First-principles data

Within r2SCAN, a (010) film of HfVO4 (about 13 Å thick ({110} on the underlying tetragonal axes), with S for the outermost O) is found to have a work function φ of 5.76 eV. Within PBE, a (100) slab of InCu3O2 (P2) (film thickness 9.1 Å) is found to have a work function φ of 3.94 eV. A (11-20) slab of Sn3SeTe2 (P-3m1) (film thickness 6.7 Å) was studied in r2SCAN, where its work function φ equals 4.28 eV. Within r2SCAN, a (100)-oriented film of Ti2BC (slab thickness of about 9 Å, surface indexed in the ordered cell) is found to have a work function φ of 3.09 eV. Within r2SCAN, a (010) slab of Ag2InSn (P21/m) (film thickness 7.4 Å) is found to have a work function φ of 4.29 eV. Within PBE, the (100) surface of IrO2 (P42/mnm) (6.7 Å film) is found to have a work function φ of 6.25 eV. Within PBE, the neutral Ni vacancy (VNi) in a sheet of nickel gallium sulfide (periodic cell with 28 atoms) is found to have a work function φ of 4.97 eV. The (010) surface of Mn3Pd2Au (Cmmm) (18.1 Å film) was studied in PBEsol, where its work function φ equals 4.43 eV. Within rev-vdW-DF2, a (010) slab of Pt2GeSi (Pmc21) (film thickness 6.0 Å) is found to have a work function φ of 4.96 eV. Within PBE, a (001) slab of B33 ZrNi (film thickness 10.2 Å) is found to have a work function φ of 3.88 eV. A (110) slab of half-Heusler ZrPtSn (film thickness 6.8 Å) was studied in r2SCAN+D3(BJ), where its work function φ equals 4.21 eV. The (10-10) surface of MoP (P63/mmc) (5.5 Å film) was studied in LDA, where its work function φ equals 4.99 eV. A (001)-oriented film of nickel monosilicide (t ≈ 11 Å, outermost Ni atoms replaced with Pt) was studied in PBEsol, where its work function φ equals 4.92 eV. A (100) film of Ni2GeSi (about 9 Å thick) was studied in r2SCAN, where its work function φ equals 4.70 eV. A (10-10) slab of RuNiSi (P-62m) (film thickness 5.8 Å) was studied in PBEsol, where its work function φ equals 5.09 eV. A (110) slab of Mn2FeNi (P4mm) (film thickness 3.5 Å) was studied in LDA, where its work function φ equals 4.77 eV.